Simulation summary

With r2SCAN+rVV10, we obtain for free-standing monolayer 1H-MoS<sub>2</sub> with one Re_Mo substitutional defect and one adsorbed Cu atom (at the transition state for passing through) a shortest Cu–S interatomic distance of 2.34 Å and a sheet deformation energy of 3.12 eV.